Q: What does r²SCAN+rVV10, with independent particles give for In2SbAs (No. 115)?
A: The film's extinction coefficient k at 193 nm is 2.25, the film's refractive index n at 193 nm is 0.93 and the thickness for an optical density of 3 at 193 nm is 50 nm.

Task: estimate the r²SCAN with the gap of HSE06, with independent particles result for Hf2TiO6 (Pbcn).
Answer: film's extinction coefficient k at 193 nm 0.81 and film's refractive index n at 193 nm 2.37

Task: estimate the r²SCAN, with independent particles result for K2Cd3GeAs4 (Cm).
Answer: film's extinction coefficient k at 193 nm 2.16, film's refractive index n at 193 nm 1.13 and thickness for an optical density of 3 at 193 nm 52 nm

Task: estimate the r²SCAN, with independent particles result for La3HfO (No. 221).
Answer: film's extinction coefficient k at 193 nm 1.27 and film's refractive index n at 193 nm 1.07

Task: estimate the r²SCAN+rVV10, with independent particles result for BiSn4Te3 (No. 139).
Answer: film's extinction coefficient k at 193 nm 1.86, film's refractive index n at 193 nm 1.51 and thickness for an optical density of 3 at 193 nm 59 nm

Task: estimate the r²SCAN, with independent particles result for bcc barium.
Answer: film's extinction coefficient k at 193 nm 0.71 and film's refractive index n at 193 nm 0.49

Task: estimate the r²SCAN, with independent particles result for BaPdCuAl5 (No. 44).
Answer: film's extinction coefficient k at 193 nm 1.77, film's refractive index n at 193 nm 0.90 and thickness for an optical density of 3 at 193 nm 64 nm

Q: What does r²SCAN+rVV10, with independent particles give for CaNi2Ge2 (No. 139)?
A: The film's extinction coefficient k at 193 nm is 1.77 and the film's refractive index n at 193 nm is 1.74.